Calculated properties

Q: What does HSE06//r²SCAN+rVV10 give for the removal of one surface atom as GeH3(g) on germanium (110) surface, fully hydrogen-terminated with one H per top Ge atom, after adsorbing 4.4 H per nm² (cell area 1.36 nm²) (remark: not checked against measurements; a rebuilt layer, which a real surface needn't reach; an upper bound)?
A: The removal energy of the most easily removed site found, with surface species providing any ligands is 2.53 eV.

Q: What does r²SCAN+rVV10 give for a single Ni adatom on bare WC(0001), ending in W?
A: The nearest-neighbour distance to W at the saddle point for the most facile hop is 2.39 Å, the hTS of the easiest hop (zero at the clean surface's outermost atom) is 1.84 Å, the q_Bader at the saddle point of the easiest hop is -0.33 e and the magnitude of the adatom's Hirshfeld magnetic moment (spin only) at the easiest hop's transition state is 0.77 μ_B.

Task: estimate the LAK on r²SCAN geometries result for an O atom (bonded to 2 In and 2 Ga; 2.78 Å from the defect) at an O vacancy with one H 4.0 Å away (charge -1; as H on metal; the missing O was bonded to 4 In; the metals nearest to the vacant site are In at 1.7 Å, In at 1.9 Å, In at 2.0 Å, Zn at 3.7 Å and Ga at 3.8 Å) in amorphous In-Ga-Zn oxide (In:Ga:Zn = 4:1:1) (remark: such values missed their lab check; a learned potential made the glass; metals trap two of the electrons, and in HSE06 such forms are almost never as stable as charge +1).
Answer: ¹⁷O C_Q 3.88 MHz

Q: What does r²SCAN + T-matrix and Boltzmann transport give for interstitial Fe in MgO in Fm-3m (charge +3, 5 unpaired electrons, no free-carrier scattering) (remark: this method missed its lab check on dopants that give free carriers; the defect's scattering is probably a little low; leaves out scattering by the defect's spin or reorientation)?
A: The phononic thermal conductivity at 300 K with 1 × 10¹⁷ defects per cubic centimeter is 53.7 W m-1 K-1, the lattice thermal conductivity at 300 K for a defect concentration of 1 × 10¹⁸ cm⁻³ is 53.0 W m-1 K-1, the kL (300 K, defect conc. 1e19 cm⁻³) is 48.0 W m-1 K-1, the κph (T = 300 K, N_def = 1 × 10²⁰ cm⁻³) is 29.8 W m-1 K-1 and the κ_lat(300 K) at a defect concentration of 1×10²¹ cm⁻³ is 11.4 W m-1 K-1.

Task: estimate the ωB97M-V/SMD//B3LYP-D4 result for the intermediate in the aqueous cleavage of the Ge-Si bond of Ge(SiH3)2(OH)-SiH3 (a cluster model of SiGe) by HF2⁻ with NH4⁺ (3 further explicit waters, etchant at 1 mol/L, its parts already together, direct path with no adduct; at this point: with the bond broken and a new group on the center).
Answer: IAO partial charge of the central Ge 0.88 e, IAO atomic charge on the departing Si atom -0.27 e and WBI(Ge–F, new bond) 0.54

Task: estimate the DD-PBE0 on HSE06 geometries result for a pair made of Cl substituting for O and Nb substituting for Zr (Cl_O–Nb_Zr) in monoclinic ZrO2 (charge -1, spin 1/2, on the O site with 3 Zr at a mean 2.09 Å, about C1 symmetry, nucleus: O with 3 Zr at 2.09 to 2.26 Å and 1 Nb at 2.18 Å, 2.18 Å from the atom with the most spin).
Answer: ¹⁷O isotropic hyperfine coupling constant -1.17 MHz, ¹⁷O dipolar hyperfine coupling T (A∥ = a_iso + 2T) -3.72 MHz, ¹⁷O quadrupole coupling constant -1.65 MHz and spin density integrated over the atom's Voronoi cell 0.031 electrons

Q: What does DD-PBE0 on HSE06 geometries give for Cd substituting for Si (Cd_Si) in 4H-SiC in P63mc (4H polytype, charge -1, spin 1/2, on the hexagonal site of Si, about C1 symmetry, nucleus: C with 3 Si at 1.81 to 1.84 Å and 1 Cd at 2.15 Å, 3.5 Å from the atom with the most spin)?
A: The carbon-13 contact hyperfine coupling is 13.3 MHz, the b(¹³C) (where A∥ = a + 2b) is 16.6 MHz and the spin density integrated over the atom's Voronoi cell is 0.164 electrons.

Q: What does r²SCAN on r²SCAN+rVV10 geometries give for intact adsorbed acetic acid on fluorinated anatase TiO2(101) bearing F at 5.2 terminal and 5.2 bridging sites per nm² (adsorbed at an areal density of 0.86/nm²)?
A: The vacuum level (VL) shift due to the adsorbate, referenced to the adsorbate-free surface is -0.98 eV.